Simulation summary

With DFT-HSE06, we obtain for RhTa₅ in P4/mmm, tetragonal ((001) biaxial strain, ε = -1%) a DOS within ~0.2 eV of EF of 0.614 states/eV per atom, a strain-induced change in total energy of 3.020 meV/atom and a direction-averaged in-plane stress σip (positive for tension) of -2.962 GPa.